We ran r2SCAN+U shifted to the HSE06 gap on PbMn3(PO4)3 (Imma) and found that its index of refraction along a at a wavelength of 589 nm is 2.21, its refractive index at 589 nm for light polarized along b is 1.91 and its refractive index n in the crystallographic c direction at λ = 589 nm is 1.89.

When the Ni-Pt compound Ni₅Pt₇ (#2) is calculated with DFT-r2SCAN, the density of states at the Fermi level is 0.95 per eV per atom.

When Rb3Sc3HfS8 (R-3m) is calculated with r2SCAN+rVV10, the cohesive energy including spin-orbit coupling is 5.07 eV per atom.

We ran DFT-r2SCAN on Hf4CNS2 (P-3m1) and found that its C_abs/V of a small sphere in water (400–700 nm) is 21 μm²/μm³ and its C_abs/V of a small sphere in water (700–1350 nm) is 5.5 μm²/μm³.

We ran r2SCAN+rVV10 on PdInTe₄ (palladium indium telluride) (#12) and found that its C_abs/V of a small sphere in water (400–700 nm) is 17 μm²/μm³ and its C_abs/V of a small sphere in water (700–1350 nm) is 3.8 μm²/μm³.

When the Ta-Pd-Pt compound TaPd₂Pt₄ (#12) is calculated with DFT-r2SCAN, the L* value is 81, the CIELAB a* (+ red, − green) is 2, the yellowness (b*) is -2 and the CIE 1976 a,b chroma is 2.

We ran DFT-r2SCAN on the Y-Pd-Ga-Al compound Y₂Pd₄Ga₃Al (#115) and found that its C_abs/V of a small sphere in water (400–700 nm) is 28 μm²/μm³ and its C_abs/V of a small sphere in water (700–1350 nm) is 4.3 μm²/μm³.

We ran DFT-r2SCAN on Fr₂NaCuF₆ (francium sodium copper fluoride) (#225) and found that its E_above_hull is 0.0 meV atom⁻¹, its density ρ is 6.28 g cm⁻³ and its SOC-corrected formation energy is -2.516 eV per atom.

We ran DFT-r2SCAN on the Ba-Al compound BaAl₄ (#139) and found that its mean atoms-in-molecules (AIM) basin volume for Ba is 26.7 Å3 and its mean atoms-in-molecules (AIM) basin volume for Al is 22.9 Å3.

We ran DFT-HSE06 on Fe₂RuSi (iron ruthenium silicide) (#99) and found that its computed band gap is 0.00 eV.

When V₂Co₅GaB₂ (vanadium cobalt gallium boride) (#127) is calculated with DFT-r2SCAN, the local magnetic moment on V is 0.74 μB, the local magnetic moment on Ga is -0.03 μB and the local magnetic moment on B is -0.06 μB.

We ran DFT-r2SCAN on Y₂RuGe (yttrium ruthenium germanide) (#38) and found that its imaginary dielectric function ε_2 (interband only) at 3 eV is 14 and its imaginary dielectric function ε_2 (interband only) at 5 eV is 6.2.

When RaVSe₃ (radium vanadium selenide) (#36) is calculated with DFT-HSE06, the computed E_g^dir is 0.50 eV and the computed band-gap energy (incl. SOC) is 0.35 eV.

We ran r2SCAN with spin–orbit coupling on BaCa₂MgSe₄ (barium calcium magnesium selenide) (#63) and found that its hole-band spin splitting is 0.00 meV, its k-linear spin-splitting coefficient of the valence band is 0.00 eV Å, its conduction band spin-splitting energy is 0.00 meV and its spin-splitting parameter α of the conduction band is 0.00 eV Å.

When Tb2Fe2Si2C (C2/m) is calculated with DFT-r2SCAN, the M_tot (excl. 4f) is 0.00 μB per formula unit.

When Cd2Sb2O7 (Fd-3m) is calculated with DFT-r2SCAN, the Cd 4d orbital occupancy per atom is 10, the occupied Cd 4d band center relative to the valence band maximum is -6.07 eV, the Sb 5s orbital occupancy per atom is 0.6, the occupied Sb 5s band center relative to the valence band maximum is -8.99 eV, the Sb 5p orbital occupancy per atom is 1.1 and the occupied Sb 5p band center relative to the valence band maximum is -5.49 eV.

We ran DFT-r2SCAN on the La-Pt-Ag compound La₆PtAg₅ (#65) and found that its La–Pt nearest-neighbor distance is 3.15 angstrom and its La–Ag nearest-neighbor distance is 3.19 angstrom.

When the In-Al compound InAl₅ (#12) is calculated with DFT-r2SCAN, the L* value is 96, the CIELAB a* (+ red, − green) is 0.00, the yellowness (b*) is 0.00 and the CIE 1976 a,b chroma is 1.

We ran r2SCAN+U on Rb₂Li₂CoO₄ (rubidium lithium cobalt oxide) (#2) and found that its effective mass of electrons at an angle of 2° to the crystallographic b axis is 27 m_0.

We ran DFT-r2SCAN on NaLaEuH₆ (sodium lanthanum europium hydride) (#143) and found that its abs(C_Q) for La is 43.7 MHz, its position of the highest-frequency peak in the lanthanum NQR spectrum is 9.37 MHz, its V_zz(Eu) is -2.01 ×10²¹ V/m², its europium electric field gradient (EFG) asymmetry parameter is 0.00, its abs(C_Q) for Eu is 43.9 MHz and its position of the highest-frequency peak in the europium NQR spectrum is 13.2 MHz.

In experiments on Ca2SiO4 (larnite), the refractive index is 1.715 (at 589 nm, single tabulated value). In experiments on Ca2SiO4 (β, P21/c), the size of the birefringence is 0.016. We ran r2SCAN shifted to the HSE06 gap on C2S (#5) and found that its RI (long-wavelength limit) is 1.71, its high-frequency dielectric constant ε_∞ is 2.92, its refractive index n (λ = 589 nm) is 1.73, its long-wavelength birefringence is 0.021, its birefringence Δn at 589 nm is 0.022 and its reciprocal dispersive power is 56.

We ran DFT-r2SCAN on Fe₃GaC (iron gallium carbide) (#166) and found that its bulk elastic modulus is 159 GPa.

When double perovskite Sr₂YbRuO₆ is calculated with DFT-r2SCAN, the formation energy is -2.64 eV per atom.

When YMg3Ag2 (C2/m) is calculated with DFT-r2SCAN, the Y-4d N(E_F) per eV per Y atom is 1.35 and the Ag-4d N(E_F) per eV per Ag atom is 0.041.